- rhombohedral TiZn3Ga3 (space group R-3m): DFT-r2SCAN mean density of states in a window of roughly ±0.2 eV centred on EF 0.294 states/eV per atom
- hexagonal NaBC (space group P63/mmc), biaxial ε∥ = -3%, (0001) plane: DFT-HSE06 calculated minimum direct band gap 1.514 eV
- tetragonal YScIn2N4 (space group P4/mmm): DFT-r2SCAN average electron effective mass 0.08 mₑ
- monoclinic HfNb2MoC4 (space group P2/m): DFT-r2SCAN mean density of states in a window of roughly ±0.2 eV centred on EF 0.326 states/eV per atom